Simulation summary

At the HSE06 level, MoRuIrO6 [P3m1, trigonal] (+1% biaxial strain in (0001), no Poisson relaxation) shows a density of states within about 0.2 eV of the Fermi level of 0.163 states/eV per atom, a spin polarisation near the Fermi level of 23.97 %, a largest spin moment on one atom of 1.412 μB, an energy relative to the unstrained cell of 4.473 meV/atom and a mean in-plane stress, positive in tension of 7.300 GPa. According to HSE06, Pt3Au2 [R-3m, rhombohedral] (under +4.5% shear between [11-20] and [0001]) has a calculated band gap of 0.00 eV. At the PET-OMat-S (machine-learned potential) level, In7Sn2 [P-31m, trigonal] (biaxially strained by +1.6% in the (11-20) plane) shows an energy relative to the unstrained cell of 0.071 meV/atom and a mean in-plane stress, positive in tension of 0.199 GPa. At the HSE06 level, Ba3MoO6 [C2/m, monoclinic] shows a calculated band gap of 3.37 eV.